{"compound": "half-Heusler HfRhSb", "system": "valence-band holes", "method": "HSE06 + spin-orbit coupling", "Seebeck coefficient at 900 K (doping 1e+18 per cm³) [μV/K]": 677, "Seebeck coefficient at 900 K (doping 1e+19 per cm³) [μV/K]": 480, "Seebeck coefficient at 900 K (doping 1e+20 per cm³) [μV/K]": 285, "Seebeck coefficient at 900 K (doping 1e+21 per cm³) [μV/K]": 116}
{"compound": "Ir2GaAl", "space_group": "P4/mmm", "method": "PBEsol + spin-orbit coupling", "plasma energy [eV]": 4.3, "root mean square Fermi speed [×10⁶ m/s]": 0.63, "coupling weighted logarithmic mean phonon energy [meV]": 9.5, "coupling weighted root mean square phonon energy [meV]": 15, "lambda times mean square phonon energy [meV²]": 42, "phonon energy below which half of lambda lies [meV]": 12}
{"compound": "Ba2Ag(PO4)2", "space_group": "C2/m", "method": "r2SCAN", "mean on site force constant (Ag) [N/m]": 207, "mean on site force constant (Ba) [N/m]": 98, "mean on site force constant (P) [N/m]": 963, "mean on site force constant (O) [N/m]": 307}
{"compound": "BaCaCr2O8", "space_group": "P-3m1", "system": "electrons", "method": "HSE06 + spin-orbit coupling", "Seebeck coefficient at 900 K (doping 1e+18 per cm³) [μV/K]": -859, "Seebeck coefficient at 900 K (doping 1e+19 per cm³) [μV/K]": -661, "Seebeck coefficient at 900 K (doping 1e+20 per cm³) [μV/K]": -462, "Seebeck coefficient at 900 K (doping 1e+21 per cm³) [μV/K]": -264}